First-principles data

Calculations on a Zn atom (bonded to 4 O; 3.91 Å from the defect) at an O vacancy holding two H (charge 0; as two H on metals; the missing O was bonded to 1 Ga and 3 Zn; nearest metals Zn at 1.7 Å, Zn at 1.9 Å, Zn at 2.5 Å, Ga at 3.1 Å and In at 3.4 Å) in amorphous InGaZnO4 with HSE06 on r²SCAN geometries (remark: such values missed their lab check; a learned potential made the glass) yield a ⁶⁷Zn C_Q of -12.9 MHz.